According to DFT (LDA), Pd5Se8 in I-4m2 has a density of states within about 0.4 eV of the Fermi energy of 0.476 states/eV per atom.
According to AM05, a neutral Pt vacancy (site 2 of 4) in WPt9In2 in P4/mmm (24-atom cell, from the pure elements) (remark: doubtful: it includes the strain energy of another functional's geometry) has a formation energy E_f of 1.05 eV.
At the vdW-DF-cx level, a (001) film of BaY3Ru (about 13 Å thick (on the ordered crystal's own axes), with La for the outermost Ba) shows a density of states within about 0.2 eV of the Fermi energy of 1.441 states/eV per atom.
At the PET-MAD-S 1.6 (machine-learned potential) level, Ba2PbF6 in Immm shows a cell volume per atom of 19.0 A^3/atom.